hydrogen interstitial in low-density a-InGaZnO4 with a density of 5.53 g cm⁻³, Δμ = 0 relative to ½H2, EF = CBM, sample 6 with 168 atoms
functional: HISS
remark: a learned potential made the glass; not checked against measurements; includes a lasting rearrangement of the glass
formation energy of a hydroxyl with two nearby trapped electrons at the most stable site in charge state -1: -0.28 eV